Simulation summary

Ti4InSiC2 (space group P-6m2), substitutional Ge on the C site, sublattice concentration 1/8 / DFT-r2SCAN / average DOS within approximately ±0.4 eV of the Fermi level 0.412 states/eV per atom